Compound; Symmetry; Theory; Transport spin polarization [%]
Ti3Eu2Na2O10; I4/mmm, No. 139; DFT (r2SCAN); 100